- FeB (space group Cmcm, orthorhombic), transition: Curie: r²SCAN linear response mean-field Curie temperature by linear response 1165 K, Curie-Weiss temperature by linear response 1165 K, magnon bandwidth by linear response 568 meV; vs experimental value: FeB (Pnma): Curie-Weiss temperature = 625 K